First-principles data

TaW2Pd(001) surface (P4/nmm) was studied in RPBE (remark: on (001), next to Pd), where its RPBE activation energy for H2O dissociation from the gas phase equals 1.01 eV, its RPBE activation energy for H2O* dissociation equals 1.14 eV and its E_TS for H2O dissociation in RPBE equals 1.01 eV.